1. γ-Cu₃SbS₃: HSE06 calculated energy gap 2.0 eV [expt.: Cu3SbS3 (phase not stated): band gap 1.83 eV (approximate value)]
2. tetragonal ordered Sr₀.₅Ca₀.₅S (space group P4/mmm): HSE06 calculated energy gap 3.4 eV